Calculated properties

[DFT (r2SCAN)] TaAlCoCu3 (space group R3m) (remark: doubtful: the cell and its end members may not have kept one structure): mixing enthalpy with respect to F-43m TaAlCo4 and F-43m TaAlCu4 = -42.35 meV/atom